Simulation summary

We ran r²SCAN on C on Si's site next to Mg on Si's site in beta-Si3N4 (P63/m) (in its lowest form at each charge) (remark: the supercell may bias an open shell's anisotropy; not checked against measurements) and found that its biaxial strain coefficient of the formation energy ((001) plane, tensile strain positive) in charge state -1, Fermi energy at the valence-band maximum is -233 meV/%, its rate of change of the formation energy with uniaxial-stress tensile strain along [100], q = -1, Fermi energy at the valence band edge, lowest value over orientations is -178 meV/% and its maximum strain derivative of the defect formation energy over orientations, uniaxial tension along [100], charge state -1, Fermi level at the VBM is 57 meV/%. When Te_Sb in ordered AlSb₀.₁₂₅As₀.₈₇₅ (F-43m, cubic) (ordered phase of the alloy) is calculated with r2SCAN with HSE06 band edges (remark: this method missed its lab check), the highest thermodynamically stable charge state is 1 e and the lower end of the stable charge-state range is 0.00 e. When an H atom (neighbours Ga at 1.55 Å (which has 3 O), Zn at 1.97 Å (4 O); nearest O at 2.46 and 2.68 Å) at an O vacancy with one H 2.2 Å away (charge -1; as H on metal; the missing O was bonded to 1 Ga and 2 Zn; the metals nearest to the vacant site are In at 1.6 Å, In at 1.8 Å, Ga at 2.5 Å, Zn at 2.6 Å and Zn at 3.2 Å) in a-In–Ga–Zn–O with cation ratio In:Ga:Zn = 2:1:3 is calculated with r²SCAN (remark: such values missed their lab check, which had only other elements; a learned potential made the glass; the structure isn't a minimum in HSE06; metals trap two of the electrons, and in HSE06 such forms are almost never as stable as charge +1; includes a lasting rearrangement of the glass), the nuclear quadrupole coupling constant C_Q of ²H is 0.090 MHz and the quadrupolar asymmetry is 0.10. When the reaction Si-O + H2S → Si-SH + H-O of one molecule with one Si-O bond in amorphous HfSiO₄ network (one reaction site chosen for a low transition state: 1.63 Å bond, attacked Si 4-fold coordinated by O, leaving O linked to 1 Si and 1 Hf at 121° from the bond) is calculated with PBE0-D3(BJ) on r2SCAN+rVV10 geometries (remark: a learned potential made the glass), the calculated HOMO–LUMO gap at Γ of the initial molecule-free cell is 6.72 eV, the calculated supercell band gap at Γ with the unreacted molecule nearby is 5.99 eV and the calculated zone-center band gap of the reacted supercell is 6.33 eV. When cleavage of CH₂OH* into CHOH* + H* on a D0₂₃ ZrAl₃(110) slab terminated by Al is calculated with optB88-vdW//rev-vdW-DF2 (remark: the same calculation in rev-vdW-DF2 missed its lab check), the activation energy (E_a) relative to the adsorbed reactant state is 1.47 eV. When the (Al_Hf–N_O) defect complex in ferroelectric orthorhombic HfO₂ (charge +1, spin 1/2, on the O site with 3 Hf at a mean 2.10 Å, about C1 symmetry, nucleus: O with 1 Al at 1.93 Å and 2 Hf at 2.05 to 2.12 Å, 2.67 Å from the atom with the most spin) is calculated with HSE (remark: the electron may be partly the host's own), the isotropic part of the ¹⁷O hyperfine tensor is -5.28 MHz, the ¹⁷O dipolar hyperfine coupling T (A∥ = a_iso + 2T) is -3.12 MHz, the ¹⁷O quadrupole coupling constant is 1.90 MHz, the η_EFG is 0.67, the integrated spin magnetization in the atom's Voronoi volume is 0.017 electrons and the l = 0 projected spin population in the atom's PAW sphere is 0.001 electrons. When aqueous-phase Si–O bond scission in the SiO₂ model cluster Si(OSiH₃)₃-OH by H2O with the assistance of ethylenediamine (EDA) (3 additional explicit water molecules, 1 M etchant, associative mechanism) is calculated with PBE0-D3(BJ)/SMD//B3LYP-D4 (remark: this method missed its lab check), the free energy of activation ΔG_act (25 °C, max. rise from reactants or any prior minimum) is 64.7 kJ/mol and the lg(k/s⁻¹) per bond from Eyring theory at 25 °C and c(etchant) = 1 mol/L is 1.5. When C on Ga's site in luzonite Ga3AlAs4 (P-43m) (an ordered alloy) is calculated with DD-RSH-CAM (remark: this method missed its lab check), the ε(+/0) − E_v is 1.19 eV, the E_c − ε(+/0) is 0.71 eV, the ε(0/-) − E_v is 1.50 eV and the E_c − ε(0/-) is 0.40 eV. We ran PBEsol on rescaled r2SCAN geometries on an extra H atom in amorphous Ta75Si25 (mean over cells, without zero-point energy) (remark: the same calculation in r2SCAN missed its lab check on diffusion barriers; for H in metallic glasses such barriers are mostly above the measured ones; a learned potential made the glass) and found that its E_a for permeation from H₂(g) per atom is -0.02 eV and its diffusion activation energy is 0.59 eV. When the (O_N–Y_Al) defect complex in Al1 N1 (charge 0, spin 1/2, about C1 symmetry, nucleus: Y with 4 N at 2.14 to 2.92 Å and 1 O at 2.22 Å, part of the defect, 2.99 Å from the atom with the most spin) is calculated with PBEsol on HSE06 geometries (remark: this charge is never the stable one), the integrated spin magnetization in the atom's Voronoi volume is 0.188 electrons. When the aqueous cleavage of the Si-O bond of SiF3-OGa(OH)2(H2O) (a cluster model of a silicate of Ga) by OH⁻ (3 further explicit waters, etchant at 1 mol/L, associative path) is calculated with r2SCAN-D4/SMD//B3LYP-D4 (remark: this method missed its lab check; includes the metal's uptake of water; the metal may hold too few waters; forms with a further bridge, which can be much lower, were left out), the ΔG_RC relative to isolated reactants (T = 25 °C) is -69.5 kJ/mol, the free energy of the Si–O bond-forming transition state TS1 relative to the isolated reactants at 25 °C is -56.1 kJ/mol, the Gibbs free energy of the first intermediate (adduct) relative to the separated reactants at 25 °C is -63.2 kJ/mol, the Gibbs energy ΔG of transition state 2 (transfer of hydrogen) relative to the infinitely separated reactants at 25 °C is -62.5 kJ/mol, the Gibbs energy ΔG of the 2nd intermediate (addition complex) relative to the infinitely separated reactants at 25 °C is -76.2 kJ/mol and the Gibbs free energy of TS3 (H transfer) relative to the separated reactants at 25 °C is -77.8 kJ/mol. We ran PBEsol on rescaled r2SCAN geometries on P trapped at a vacancy of N in HfN (Fm-3m) (P next to 6 Hf, including the vacancy's formation, P taken from P2 gas, removed N referred to the pure element) (remark: not checked against measurements) and found that its solution energy E_sol excluding zero-point energy is 2.63 eV and its solution energy with zero-point vibrational energy (ZPVE) evaluated at the r2SCAN level is 2.70 eV. When cubic BN (F-43m) with Ge/(Ge+N) = 3.12% (2.7×10²¹ cm⁻³) (neutral dopant in a 3m configuration, repeated periodically, cell clamped at the dopant-free r2SCAN lattice, SO coupling ignored) is calculated with r²SCAN (remark: not checked against measurements; another form is close in energy, and other methods may prefer it), the calculated mean energy of the lowest minority-spin impurity band in the gap above the valence band edge is 2.02 eV, the calculated bottom of the lowest minority-spin impurity band in the gap, above the valence band edge is 1.77 eV, the calculated upper edge of the lowest minority-spin in-gap impurity band above the VBM is 2.30 eV, the lowest in-gap impurity-band occupancy (minority spin) is 100 %, the fraction on Ge of the lowest minority-spin impurity band in the gap is 35 % and the neighbor-atom character around Ge of the lowest in-gap impurity band in the minority-spin channel is 28 %. When SiH₂CH₃ on Co/Si-terminated CoSi(100) with 4.3 preadsorbed PF₃ per nm² (slab cell with a surface area of 1.17 nm²) is calculated with rev-vdW-DF2, the net adsorbate charge (Bader partitioning of the electron density) is 0.20 e, the work-function difference between the surface with and without the adsorbate is -0.28 eV and the largest harmonic frequency of the adsorbed species is 3083 1/cm. We ran r2SCAN ΔSCF on an O atom (bonded to 1 Si at 1.58 Å and 1 Al at 1.74 Å with an angle of 142°; bonded to the added Al; 3.6 Å into the amorphous SiO2 from the electrode's outer plane) at Al on Si's site (3.0 Å into the amorphous SiO2 from the electrode's outer plane) in a stack of W(110)/a-SiO₂/W(110) stack with 1.8 extra O atoms per nm² (remark: atoms' shifts narrowly missed their lab check; one small model of the interface; the stack has a lower, rebuilt form; includes a wider rearrangement of the stack; the oxide's binding energies are probably too high) and found that its O 1s BE (vs. E_F, calibrated to one measured line) is 531.53 eV. When Cu diffusion along the coincidence-site-lattice interface between Ru(0001) and N-terminated TiN(111) (near-coincidence 16:13 cell, rotated through 13.9°, TiN layer under 0.3% and 0.3% in-plane strain) is calculated with r²SCAN (remark: this method missed its lab check; an idealized interface; not relaxed in its magnetic state), the energy of the Cu–vacancy complex on Ru sites above the most stable Cu configuration there is 0.75 eV. We ran PBEsol on HSE06 geometries on Tc_Ti in tetragonal SrTiO₃ (charge -1, spin 1, about C2h symmetry, nucleus: Ti with 6 O at 1.92 to 1.99 Å, 3.9 Å from the atom with the most spin, mean of 2 alike) (remark: some of the distortion may be the host's own) and found that its integrated spin magnetization in the atom's Voronoi volume is 0.052 electrons. We ran transition-state theory on RPBE with r2SCAN+rVV10's prefactor on a single Au adatom on TiN(111), with a full layer of F in the places of the next N (remark: the same calculation in r2SCAN+rVV10 missed its lab check on barriers; the search for paths was incomplete; the adatom is metastable, as it's lower once it enters or rearranges the surface; an idealized termination; only a scale, as the barrier is under 3 kT) and found that its hop frequency per pathway in the easiest direction at 25 °C is 1.2e+12 s⁻¹, its hop frequency per pathway in the easiest direction at 100 °C is 1.2e+12 s⁻¹, its hop frequency per pathway in the easiest direction at 250 °C is 1.2e+12 s⁻¹ and its hop frequency per pathway in the easiest direction at 400 °C is 1.2e+12 s⁻¹. When Ta diffusion along the Σ7 (21-30)[0001] symmetric tilt grain boundary in hcp Ru is calculated with r²SCAN (remark: this method missed its lab check; may depend on the cell's width), the migration energy of the Ta–vacancy pair on Ru sites along [0001] is 2.28 eV, the E_m^[0001] (Ta interstitial/interstitialcy) is 2.30 eV and the E_m^[4-510] (Ta interstitial/interstitialcy) is 4.13 eV. When the (Mo_In–Fᵢ) defect complex in cubic In₂O₃ (charge 0, spin 1, on the In site with 6 O at a mean 2.19 Å, about C1 symmetry, nucleus: Mo with 6 O at 1.96 to 2.17 Å and 1 F at 2.07 Å, part of the defect and with the most spin) is calculated with PBEsol on HSE06 geometries (remark: not checked against measurements), the eQV_zz/h for ⁹⁵Mo is -3.95 MHz. When the gas-phase protolysis NiCp(NO) + CH3OH → Ni(CH3O)(NO) + CpH is calculated with r2SCAN-D4//ωB97X-D3(BJ) (remark: the same calculation in ωB97M-V missed its lab check on activation energies; the saddle lies below the separated products; spin-contaminated), the enthalpy of activation at 298 K (singlet pathway, from separated reactants) is 98.5 kJ/mol. When the (Cd_Ga–Fᵢ) defect complex in Ga1 N1 (global-minimum configuration found for each charge state) is calculated with r²SCAN (remark: the spin is unsure; not checked against measurements), the relaxation volume in charge state 0 is 19.4 Å3, the strain derivative of the formation energy in charge state 0 under tensile biaxial strain in the (001) plane is -256 meV/%, the strain derivative of the defect formation energy for uniaxial stress along [100] (tensile strain positive), charge state 0, minimum over defect orientations is -92 meV/% and the strain sensitivity of the defect formation energy under [100] uniaxial tensile stress, signed maximum over orientations (q = 0) is -74 meV/%. When Tiᵢ in ordered In₀.₅Al₀.₅P (P-4m2, tetragonal) is calculated with r²SCAN (remark: the spin is unsure; a lower state may be missing), the local magnetic moment on the Ti atom in charge state +2, within its PAW sphere is 1.13 Bohr magnetons, the local magnetic moment on the Ti atom in charge state +1, within its PAW sphere is 1.82 Bohr magnetons and the local magnetic moment on the Ti atom in charge state 0, within its PAW sphere is 1.80 Bohr magnetons. We ran HSE on Mn_Ga in Ga1 In1 O4 Zn1 (P2/m, monoclinic) (Ga and Zn ordered in rows, charge -1, spin 5/2, about Cs symmetry, nucleus: In with 6 O at 2.17 to 2.23 Å, 3.66 Å from the atom with the most spin) and found that its ¹¹⁵In nuclear quadrupole coupling constant is 185 MHz, its η_EFG is 0.27, its integrated spin magnetization in the atom's Voronoi volume is 0.002 electrons, its l = 0 projected spin population in the atom's PAW sphere is 0.001 electrons and its N_p↑ − N_p↓ in the atom's PAW sphere is 0.001 electrons. When a freestanding NW (wire axis ∥ [0001], D = 1.34 nm) of Co (P6₃/mmc, hexagonal) (periodic cell containing 54 atoms) is calculated with RPBE on rescaled PBEsol geometries (remark: a lower magnetic state may have been missed), the maximum atomic magnetic moment is 1.84 Bohr magnetons, the minimum atomic magnetic moment m_min (negative when opposite to the largest moment) is 1.61 Bohr magnetons and the summed site magnetic moments Σm_i per 54-atom cell is 93.36 Bohr magnetons. We ran r2SCAN+rVV10 on Hf₀.₅Zr₀.₅O₂ with the monoclinic P21/c structure, N incorporated on 3.12% of anion sites, O-site vacancies (1.56%) providing charge compensation (lattice-matched to the polar phase's (111) plane under -2% biaxial strain, own minimum-energy orientation, cation disorder from a single Hf₁₆Zr₁₆O₆₁N₂ SQS) (remark: the monoclinic phase is strongly distorted) and found that its volume/cation is 34.55 Å3 and its half the trace of the in-plane stress tensor (tensile positive) is -2.4 GPa. We ran HSE on interstitial H (charge 0; as H on metal; nearest metals Zn at 1.7 Å, Zn at 1.7 Å, In at 2.8 Å, Zn at 3.0 Å and In at 3.0 Å) in amorphous In-Zn oxide (In:Zn = 1:5) (remark: not checked against measurements; a learned potential made the glass; the structure isn't a minimum in HSE06) and found that its energy relative to the average of the two neighboring charge states, positive if this configuration is never stable, with only the hydride counted at -1 is 2.94 eV. When the reaction Al(dmap)I2* → Al(dmap)I* + I* on Al/Cu-terminated η2-CuAl(001) (axes b < c < a) (dmap: 1-dimethylamino-2-propoxide) is calculated with harmonic transition-state theory on optB88-vdW//rev-vdW-DF2 (remark: the same calculation in rev-vdW-DF2 missed its lab check on barriers), the log₁₀ of the forward rate constant k_f (s⁻¹) at 200 °C is 10.5, the log₁₀ of the forward rate constant k_f (s⁻¹) at 300 °C is 10.9, the log₁₀ of the forward rate constant k_f (s⁻¹) at 400 °C is 11.2, the 300 °C reverse rate constant per site at unit coverages, log10(k/s⁻¹) is 7.8 and the log10 of the reactive sticking coefficient at 300 °C is 0.0. When the reaction B(CH3)3(g) → B(CH3)2* + CH3* (dissociative adsorption) at two neighbouring top atoms (bare C and bare C) on otherwise H-terminated diamond (111) surface (in-plane supercell area 0.88 nm²) is calculated with rev-vdW-DF2//r2SCAN+rVV10 (remark: r2SCAN+rVV10 missed its lab check on barriers; a spin crossing wasn't calculated; a structure isn't fully relaxed; its electronic state is in doubt), the E_TS relative to separated reactants is -0.33 eV. When Al on Si's site next to O on N's site in Si2N2O (Cmc21) (charge 0, atom: N with 2 Si at 1.69 Å and 1 Al at 1.80 Å, 1.8 Å from the defect) is calculated with HSE06 ΔSCF on r2SCAN geometries (remark: such values missed their lab check), the ΔE_B(N 1s) relative to the perfect crystal is -0.75 eV. When Sc_Al in α-Al₂O₃ (1×10²⁰ defects per cm³ in the -1 charge state, 1 unpaired spin each, without phonon-carrier scattering, isotropic average) is calculated with PBEsol (partly with r2SCAN force constants) + T-matrix and Boltzmann transport (remark: the same calculation in r2SCAN missed its lab check on dopants that give free carriers; the defect's scattering is probably a little low; leaves out scattering by the defect's spin or reorientation; sensitive to a small gap between the defect's levels), the lattice thermal conductivity κ_L at 300 K including only the force-constant perturbation of the defect is 32.8 W m⁻¹ K⁻¹. When B-for-Si substitution near the Si₄O₅N₂/Si(001) interface (1.1 angstroms inside the silicon from interface 1) is calculated with HSE (remark: one site in one model; a metastable level; this method missed its lab check), the +1/0 CTL with respect to the VBM of Si is 0.79 eV and the 0/-1 CTL with respect to the VBM of Si is 0.44 eV.